We ran HSE06@PBE on an isolated sheet of Tl2O (parallel bilayer, Tl-on-Tl stacking) and found that its IP is 5.1 eV.

We ran DFT-LDA on a sheet of InGaSTe (remark: doubtful) and found that its IP is 5.5 eV.

When an isolated sheet of SnSSe (bilayer, parallel stacking, Se over Sn) is calculated with DFT-LDA (remark: doubtful), the IP is 6.5 eV.

We ran DFT-LDA on a sheet of PtSSe (two layers, turned 180°, Se over Pt) (remark: doubtful) and found that its IP is 6.1 eV.